Task: estimate the DFT-r2SCAN result for crystalline Ta3Re on amorphous ZrO2 with 2 O/nm² between them (remark: a learned potential made the glass).
Answer: work function of the parted electrode 4.894 eV and unrelaxed work of separation 3.706 J/m²

Q: What does DFT-r2SCAN give for Al2O3 covered by crystalline Mo3Ir, with 7 interfacial O atoms per nm² (remark: a learned potential made the glass)?
A: The work function of the parted electrode is 5.402 eV and the unrelaxed work of separation is 1.808 J/m².

Task: estimate the DFT-r2SCAN result for Al2O3 covered by crystalline Pt3Nb, with 2 interfacial O atoms per nm² (remark: a learned potential made the glass).
Answer: work function of the parted electrode 5.263 eV and unrelaxed work of separation 2.444 J/m²

Q: What does DFT-r2SCAN give for ZrO2 covered by Ag3Ru (remark: a learned potential made the glass)?
A: The work function of the parted electrode is 4.235 eV and the unrelaxed work of separation is 0.571 J/m².

Task: estimate the DFT-r2SCAN result for HfSiO4 covered by crystalline Nb3YC4, with 7 interfacial O atoms per nm² (remark: a learned potential made the glass).
Answer: work function of the parted electrode 4.247 eV

Q: What does DFT-r2SCAN give for crystalline W3HfN4 on amorphous Al2O3 (remark: a learned potential made the glass)?
A: The work function of the parted electrode is 4.548 eV and the unrelaxed work of separation is 1.436 J/m².

Q: What does DFT-r2SCAN give for Al2O3 covered by largely disordered AlPt, with 4.5 interfacial O atoms per nm² (remark: a learned potential made the glass)?
A: The work function of the parted electrode is 5.010 eV.

Q: What does DFT-r2SCAN give for ZrO2 covered by Ti3Ca (remark: a learned potential made the glass)?
A: The work function of the parted electrode is 3.061 eV and the unrelaxed work of separation is 3.892 J/m².

Task: estimate the DFT-r2SCAN result for HfO2 covered by crystalline Ta3NbN4, with 4.5 interfacial O atoms per nm² (remark: a learned potential made the glass).
Answer: work function of the parted electrode 6.127 eV

Q: What does DFT-r2SCAN give for ZrO2 covered by CaSi (remark: a learned potential made the glass)?
A: The work function of the parted electrode is 2.789 eV and the unrelaxed work of separation is 2.608 J/m².

Q: What does DFT-r2SCAN give for Ta3Lu on amorphous ZrO2 (remark: a learned potential made the glass)?
A: The work function of the parted electrode is 3.401 eV and the unrelaxed work of separation is 3.599 J/m².

Task: estimate the DFT-r2SCAN result for ZrO2 covered by crystalline NbTiC2, with 7 interfacial O atoms per nm² (remark: a learned potential made the glass).
Answer: work function of the parted electrode 5.299 eV

Task: estimate the DFT-r2SCAN result for HfO2 covered by Pt3Ir (remark: a learned potential made the glass).
Answer: work function of the parted electrode 5.299 eV and unrelaxed work of separation 1.527 J/m²

Task: estimate the DFT-r2SCAN result for NiSi on amorphous Al2O3 (remark: a learned potential made the glass).
Answer: work function of the parted electrode 4.702 eV and unrelaxed work of separation 0.907 J/m²

Task: estimate the DFT-r2SCAN result for HfO2 covered by crystalline NbTiN2 (remark: a learned potential made the glass).
Answer: work function of the parted electrode 2.835 eV and unrelaxed work of separation 1.793 J/m²

Task: estimate the DFT-r2SCAN result for crystalline Hf3TiN4 on amorphous ZrO2 with 4.5 O/nm² between them (remark: a learned potential made the glass).
Answer: work function of the parted electrode 5.858 eV

Q: What does DFT-r2SCAN give for Al2O3 covered by Ba3Cu (remark: a learned potential made the glass)?
A: The work function of the parted electrode is 2.306 eV.

Task: estimate the DFT-r2SCAN result for Al2O3 covered by largely disordered Ba, with 7 interfacial O atoms per nm² (remark: a learned potential made the glass).
Answer: work function of the parted electrode 2.537 eV

Q: What does DFT-r2SCAN give for crystalline Zr3Tc on amorphous Al2O3 (remark: a learned potential made the glass)?
A: The work function of the parted electrode is 3.340 eV and the unrelaxed work of separation is 3.554 J/m².

Task: estimate the DFT-r2SCAN result for HfO2 covered by Ta3Ca (remark: a learned potential made the glass).
Answer: work function of the parted electrode 2.776 eV and unrelaxed work of separation 2.706 J/m²

Q: What does DFT-r2SCAN give for Al2O3 covered by largely disordered BeSc, with 2 interfacial O atoms per nm² (remark: a learned potential made the glass)?
A: The work function of the parted electrode is 3.235 eV and the unrelaxed work of separation is 3.625 J/m².

Task: estimate the DFT-r2SCAN result for Al2O3 covered by Pd3Hf (remark: a learned potential made the glass).
Answer: work function of the parted electrode 4.248 eV and unrelaxed work of separation 1.521 J/m²

Task: estimate the DFT-r2SCAN result for HfO2 covered by largely disordered Hf3Ca, with 4.5 interfacial O atoms per nm² (remark: a learned potential made the glass).
Answer: work function of the parted electrode 3.217 eV

Task: estimate the DFT-r2SCAN result for ZrO2 covered by crystalline MoNi, with 4.5 interfacial O atoms per nm² (remark: a learned potential made the glass).
Answer: work function of the parted electrode 5.218 eV and unrelaxed work of separation 2.849 J/m²